How well do first-principles methods describe tetragonal TiBe12?

Poisson's ratio. Calculations give 0.093 with DFT (r2SCAN), 0.089 with hybrid DFT (HSE06), 0.107 with DFT-LDA, 0.107 with RPBE, 0.101 with B3LYP, 0.084 with PBE0, 0.092 with r2SCAN+D4, 0.087 with r2SCAN+D3, 0.105 with DFT (PBEsol), 0.107 with rVV10, 0.099 with AM05, 0.108 with DFT (PBE), 0.104 with MS2 and 0.096 with PBE+D3. In the lab it is 0.099 (D2b).

Lattice constant a. Calculations give 7.315 Å with SCAN, 7.315 Å with PBE0, 7.206 Å with DFT-LDA, 7.335 Å with BLYP, 7.311 Å with vdW-DF2, 7.315 Å with hybrid DFT (HSE06), 7.371 Å with revPBE, 7.322 Å with DFT (PBE), 7.321 Å with DFT (r2SCAN), 7.322 Å with OFR2, 7.382 Å with RPBE, 7.088 Å with revPBE+D3, 7.291 Å with DFT (PBEsol) and 7.333 Å with vdW-DF-cx. Measurements give 7.36 Å (ThMn12 type).

Transverse speed of sound. Calculations give 7.87 km/s with DFT (r2SCAN). Experiment gives 7.5 km/s.